Compound  System  Theory  Remark  Result
amorphous phase of In-Ga-Zn-O with 1:4:1 cation stoichiometry  Ga atom (bonded to 4 O; to 5 O without the defect; 2.79 Å from the defect) at interstitial H (charge -1; as a hydroxyl; nearest metals Ga at 2.2 Å, Ga at 2.7 Å, Ga at 2.7 Å, Ga at 2.8 Å and In at 3.0 Å)  DFT-r2SCAN  such values missed their lab check; a learned potential made the glass; metals trap two of the electrons, and in HSE06 such forms are almost never as stable as charge +1; includes a lasting rearrangement of the glass  quadrupole interaction constant C_Q of the ⁷¹Ga nucleus 27.9 MHz; asymmetry parameter η of the electric field gradient tensor 0.40
Ga2O3 with an amorphous structure  Ga atom (bonded to 5 O; 4.00 Å from the defect) at an O vacancy holding one H (charge -1; as H on metal; the missing O was bonded to 3 Ga; nearest metals Ga at 1.4 Å, Ga at 1.5 Å, Ga at 2.6 Å, Ga at 2.8 Å and Ga at 3.4 Å)  HSE06 on r2SCAN geometries  such values missed their lab check; a learned potential made the glass; the structure isn't a minimum in HSE06; metals trap two of the electrons  quadrupole interaction constant C_Q of the ⁷¹Ga nucleus -17.0 MHz
amorphous Ga-Zn oxide (Ga:Zn = 5:1)  Ga atom (bonded to 5 O at 1.86 to 2.13 Å), defect-free, quenched sample 6  HSE06 on r2SCAN geometries  such values missed their lab check; a learned potential made the glass  quadrupole interaction constant C_Q of the ⁷¹Ga nucleus -20.4 MHz
a-In-Ga-O (cation ratio In:Ga = 1:5)  Ga atom (bonded to 4 O; 3.48 Å from the defect) at an O vacancy holding one H (charge -1; as H on metal; the missing O was bonded to 1 In and 2 Ga; nearest metals In at 1.9 Å, Ga at 2.0 Å, Ga at 2.8 Å, Ga at 3.5 Å and Ga at 3.6 Å)  HSE06 on r2SCAN geometries  such values missed their lab check; a learned potential made the glass; it may ionize in a larger cell; metals trap two of the electrons, and in HSE06 such forms are almost never as stable as charge +1  quadrupole interaction constant C_Q of the ⁷¹Ga nucleus -17.5 MHz
a-Ga-Zn-O (cation ratio Ga:Zn = 1:1)  Ga atom (bonded to 4 O at 1.83 to 1.85 Å), defect-free, quenched sample 8  HSE06 on r2SCAN geometries  such values missed their lab check; a learned potential made the glass  quadrupole interaction constant C_Q of the ⁷¹Ga nucleus -8.4 MHz
amorphous In-Ga-Zn oxide (In:Ga:Zn = 1:2:1)  Ga atom (bonded to 4 O; to 5 O without the defect; 4.00 Å from the defect) at an O vacancy holding one H (charge -1; as H on metal; the missing O was bonded to 2 Ga and 1 Zn; nearest metals Ga at 1.4 Å, Ga at 2.1 Å, Zn at 2.6 Å, Ga at 2.9 Å and Ga at 3.1 Å)  DFT-r2SCAN  such values missed their lab check; a learned potential made the glass; it may ionize in a larger cell; metals trap two of the electrons, and in HSE06 such forms are almost never as stable as charge +1  quadrupole interaction constant C_Q of the ⁷¹Ga nucleus 14.9 MHz; asymmetry parameter η of the electric field gradient tensor 0.83
a-Ga-Zn-O (cation ratio Ga:Zn = 2:1)  Ga atom (bonded to 4 O; 2.60 Å from the defect) at interstitial H (charge -1; as a hydroxyl; nearest metals Zn at 2.4 Å, Ga at 2.4 Å, Ga at 2.4 Å, Zn at 2.5 Å and Ga at 2.6 Å)  HSE06 on r2SCAN geometries  such values missed their lab check; a learned potential made the glass; metals trap two of the electrons; includes a lasting rearrangement of the glass  quadrupole interaction constant C_Q of the ⁷¹Ga nucleus -19.7 MHz